Computed values

clean W(110) surface, reaction SiH3(NiPr2) → SiH2(NiPr2)* + H* (SiH3(NiPr2) = (diisopropylamino)silane) at a full inhibitor layer of butanethiol (bound by BuSH → C4H9S* + ½ H2; 6.1 per nm²), 1.48 nm² supercell by rev-vdW-DF2//r2SCAN+rVV10 (remark: not checked against measurements; from a constrained structure, not a true saddle) => transition-state energy (relative to the separated reactants) 5.62 eV, activation barrier (from the adsorbed state) 5.97 eV
clean Ru(0001) surface, reaction Co(CO)3(NO) → Co(CO)3(NO)* (between the inhibitors) at a full inhibitor layer of (dimethylamino)trimethylsilane (bound by SiMe3(NMe2) → SiC5H14N* + ½ H2; 1.9 per nm²), 1.57 nm² supercell by rev-vdW-DF2//r2SCAN+rVV10 (remark: not checked against measurements; the inhibitors move aside, over an unknown barrier; the top may be a constrained point on the way into the layer) => transition-state energy (relative to the separated reactants) 0.56 eV, activation barrier (from the adsorbed state) 0.89 eV
amorphous Si3N4 with 4.3 NH2 and 4.3 NH per nm², carrying the product of Ru(PhEt)(Et-chd) → Ru(PhEt)* + Et-chd, reaction Ru(PhEt)* + H2 → RuH(PhEt·H)*, 1.16 nm² supercell by optB88-vdW//r2SCAN+rVV10 (remark: not checked against measurements; a lower path may exist; a spin crossing wasn't calculated; its edge-sharing tetrahedra may be unusually reactive; its electronic state is in doubt; one patch of a glass that a learned potential made; the precursor's own reaction is doubtful; the reference surface relaxed to a lower form; the slab has a lower form; the surface rearranged as it relaxed) => transition-state energy (relative to the separated reactants) 0.39 eV, largest barrier from a minimum on the path itself 1.74 eV
bare Cu(111), reaction RuO4 → RuO3* + O* at a full inhibitor layer of 1-octanethiol (bound by OctSH → C8H17S* + ½ H2; 6.1 per nm²), 1.48 nm² cell by optB88-vdW//r2SCAN+rVV10 (remark: not checked against measurements; from a constrained structure, not a true saddle; the top may be a constrained point on the way into the layer) => transition-state energy (relative to the separated reactants) 1.50 eV, shift of the transition-state energy by the inhibitor (inhibited less uninhibited surface, each at its best site) 3.40 eV
a-Al2O3 with an OH site density of 7.2 sites/nm², reaction O-H* + AlMe2(OiPr) → O-AlMe2* + iPrOH (AlMe2(OiPr) = isopropoxodimethylaluminium) at a full inhibitor layer of aniline (bound by aniline + OH* → C6H6N* + H2O; 4.5 per nm²), less one molecule per cell,, 1.11 nm² supercell by ωB97M-V//r2SCAN+rVV10 (remark: not checked against measurements; one patch of a glass that a learned potential made; the slab has a lower form; the top may be a constrained point on the way into the layer) => transition-state energy (relative to the separated reactants) -0.11 eV, shift of the transition-state energy by the inhibitor (inhibited less uninhibited surface, each at its best site) 2.22 eV
a-HfO2 with an OH site density of 6.7 sites/nm², reaction O-H* + GaMe3 → O-GaMe2* + CH4 (GaMe3 = trimethylgallium) at a full inhibitor layer of (dimethylamino)trimethylsilane (bound by SiMe3(NMe2) + H* → SiC3H9* + C2H7N; 2.5 per nm²), less one molecule per cell,, 1.19 nm² supercell by optB88-vdW//r2SCAN+rVV10 (remark: not checked against measurements; one patch of a glass that a learned potential made) => transition-state energy (relative to the separated reactants) -0.74 eV, activation barrier (from the adsorbed state) 0.38 eV, shift of the transition-state energy by the inhibitor (inhibited less uninhibited surface, each at its best site) -0.22 eV, reaction energy (from the separated reactants to the adsorbed products) -2.61 eV, reaction energy (from the separated reactants to the separated products) -2.30 eV
methylated amorphous SiO2 (a model of SiOCH), with 2.8 Si-CH3 and 1.4 OH per nm², reaction O-H* + Al(iBu)3 → O-Al(iBu)2* + isobutane (Al(iBu)3 = triisobutylaluminium) at a full inhibitor layer of (dimethylamino)trimethylsilane (bound by SiMe3(NMe2) + H* → SiC3H9* + C2H7N; 0.7 per nm²), 1.45 nm² cell by optB88-vdW//r2SCAN+rVV10 (remark: not checked against measurements; one patch of a glass that a learned potential made; the slab may have a lower form) => transition-state energy (relative to the separated reactants) 0.35 eV, activation barrier (from the adsorbed state) 1.56 eV, shift of the transition-state energy by the inhibitor (inhibited less uninhibited surface, each at its best site) 1.60 eV, reaction energy (from the separated reactants to the adsorbed products) -2.13 eV, reaction energy (from the separated reactants to the separated products) -1.63 eV
clean TiN(100) surface, reaction Mo(CO)6 → Mo(CO)5* + CO* at a full inhibitor layer of CF3COOH (bound by CF3COOH → C2O2F3* + ½ H2; 5.6 per nm²), less one molecule per cell,, 1.78 nm² supercell by rev-vdW-DF2//r2SCAN+rVV10 (remark: not checked against measurements; from a constrained structure, not a true saddle) => transition-state energy (relative to the separated reactants) 0.77 eV, activation barrier (from the adsorbed state) 1.31 eV, shift of the transition-state energy by the inhibitor (inhibited less uninhibited surface, each at its best site) 1.34 eV
Si(100)-(2×1), with one Cl on each dimer atom, reaction RuO4 → RuO3* + O* (opening one of the surface's Si-Si bonds, with one of its O inserted into a bond of the surface), 1.18 nm² cell by rev-vdW-DF2//r2SCAN+rVV10 (remark: r2SCAN+rVV10 missed its lab check on barriers; a higher saddle may lie on the way; a structure isn't fully relaxed) => transition-state energy (relative to the separated reactants) -2.97 eV
OH-covered wurtzite CoO(0001) (5.7 bridging OH/nm²) as a model for the native oxide on Co, reaction Ru(tmm)(CO)3 → Ru(tmm)(CO)2* + CO (Ru(tmm)(CO)3 = tricarbonyl(trimethylenemethane)ruthenium) at a full inhibitor layer of aniline (bound by aniline + OH* → C6H6N* + H2O; 3.6 per nm²), less one molecule per cell,, 1.40 nm² supercell by r2SCAN+rVV10 (remark: not checked against measurements; from a constrained structure, not a true saddle) => transition-state energy (relative to the separated reactants) 0.74 eV, activation barrier (from the adsorbed state) 1.43 eV, shift of the transition-state energy by the inhibitor (inhibited less uninhibited surface, each at its best site) 0.05 eV
clean Mo(110) surface, reaction MoO2Br2 → MoO2Br* + Br* at a full inhibitor layer of butanethiol (bound by BuSH → C4H9S* + ½ H2; 5.9 per nm²), 1.54 nm² supercell by r2SCAN+rVV10 (remark: not checked against measurements; the inhibitors move aside, over an unknown barrier; the top may be a constrained point on the way into the layer) => transition-state energy (relative to the separated reactants) 0.97 eV
amorphous MoO3, OH coverage 4.1 nm⁻² (native MoOx model), reaction Ru(EtCp)2 → C14H17Ru* + H* (by C-H scission, and then H2O leaves to the gas; Ru(EtCp)2 = bis(ethylcyclopentadienyl)ruthenium) at a full inhibitor layer of 3-hexyne (bound by hexyne + H* → C6H11*; 2.7 per nm²), less one molecule per cell,, 1.46 nm² supercell by HSE06-D3(BJ)//r2SCAN+rVV10 (remark: not checked against measurements; from a constrained structure, not a true saddle; one patch of a glass that a learned potential made) => transition-state energy (relative to the separated reactants) 0.45 eV, activation barrier (from the adsorbed state) 1.29 eV, shift of the transition-state energy by the inhibitor (inhibited less uninhibited surface, each at its best site) 0.45 eV